First-principles data

Task: estimate the r²SCAN result for AuZn16Sn8Si8P31 [#1].
Answer: shear modulus G 45 GPa and Young's modulus 114 GPa

Q: What does r²SCAN give for the (01-15) surface of PbMgO3 [R-3]?
A: The specific surface energy is 1.15 J m⁻².

Task: estimate the HSE result for AgInGe2O6 [#15].
Answer: ΔEf -1.46 eV atom⁻¹

Q: What does r2SCAN+U give for a neutral O vacancy (VO) in Sr6MgFe2WO14 [#75] (oxygen-rich environment)?
A: The defect formation energy is 1.03 eV.